Calculated properties

According to HSE06 ΔSCF on r2SCAN geometries, a hydroxyl's O at an O vacancy holding two H (charge +2) in melt-quenched amorphous InGaZnO4 (quench rate 3 K/ps) (remark: a learned potential made the glass; some sites include a lasting rearrangement of the glass) has a 1σ width of the O 1s core-level shift (CLS) distribution for 8 sites of 0.47 eV.